According to DFT-r2SCAN, the recoil ejection of HfS3 from the surface of monoclinic HfO₂ (-111) surface, originally unterminated, in which S replaces O at 5.3 per square nanometre (whole-group outward normal kick of HfS₃ (shared ligands counted), surface bonds 3 Hf-O + 5 S-Hf, Hf depth 1.44 Å below the highest atom, 1.31 nm² cell at 0 K) (remark: not checked against measurements) has an unrelaxed removal energy of neutral HfS₃ (all atoms fixed) of 17.39 eV.